Computed values

Formula	Space group	Case	Functional	Remark	Result
CaRhMnSi2	I-4m2	-	DFT-PBEsol	-	density of states within about 0.2 eV of the Fermi level 0.579 states/eV per atom; spin polarisation near the Fermi level -39.87 %; largest spin moment on one atom 2.309 μB
NaBiS2	I41/amd	-	DFT-r2SCAN	-	formation energy -0.9 eV/atom
Rb2MgCdF6	#225	-	vdW-DF-C09	-	formation energy -3.1 eV/atom
CGe3	#115	-	DFT-HSE06	-	density of states within about 0.2 eV of the Fermi level 0.023 states/eV per atom
HfNbPd	P4/nmm	-	mBEEF	-	density of states within about 0.2 eV of the Fermi level 0.708 states/eV per atom
CdZn4Se4Te	#8	-	PET-OMAD-S (machine-learned potential)	-	lowest optical phonon at the zone centre (negative if imaginary) 45.65 cm⁻¹
CuAu5Ga2	#139	-	DFT-r2SCAN	-	density of states within about 0.4 eV of the Fermi level 0.282 states/eV per atom; highest zone-centre vibration of the computed cell 165.2 cm⁻¹
SnTiS2Se2	#156	-	revTPSS	doubtful: it includes the strain energy of another functional's geometry	formation energy -0.8 eV/atom
Nb5Ni	#123	-	AM05	without LO-TO splitting	highest zone-center phonon 235 cm-1
TiMoWAl	P4mm	-	DFT (LDA)	-	density of states within about 0.2 eV of the Fermi level 0.600 states/eV per atom; mean Fermi velocity 2.815 10⁵ m/s
SrAg2	C2/m	-	DFT-r2SCAN	-	density of states within about 0.4 eV of the Fermi level 0.363 states/eV per atom; highest zone-centre vibration of the computed cell 137.1 cm⁻¹
Ga2Al2P3Sb	#5	-	DD-r2SCANH	-	calculated band gap 1.9 eV
ThCr2Si2-type SrCo2Si2	#139	-	HSE12	without LO-TO splitting	highest zone-center phonon 413 cm-1
RuCuP	#216	on the lattice of RuPdP	r2SCAN+SOC	-	density of states within about 0.2 eV of the Fermi level 0.513 states/eV per atom; mean Fermi velocity 5.962 10⁵ m/s
NaLi2YP2	P-3m1	-	DFT-PBEsol	-	elastic Debye temperature 498.7 K
SnGeSi4	#156	-	WC	doubtful: the gap is so narrow that the bands may be crossed or inverted	calculated smallest direct gap 0.200 eV